Crystal & Theory & Remark & log10 k$_{des}$(200 °C) in s⁻¹ & log10 k$_{des}$(300 °C) in s⁻¹ & log10 k$_{des}$(400 °C) in s⁻¹ \\
\hline
Al(CH$_3$CH(CH$_2$)CH$_3$)2F on Al-terminated Al$_3$Ti(110) & detailed balance with unit sticking on optB88-vdW//rev-vdW-DF2 & the same calculation in rev-vdW-DF2 missed its lab check on binding energies; some starts fell apart, so it may be short-lived & 1.9 & 4.8 & 6.8 \\